Simulation summary

Compound	Space group	System	Method	Calculated E_g (direct) [eV]
trigonal In₃GaAl₂N₆	P3m1, trigonal	-	PBE0@PBE	2.046
Al3PAs2	P3m1	+4.5% shear strain between [11-20] and [0001]	GLLB-SC	3.188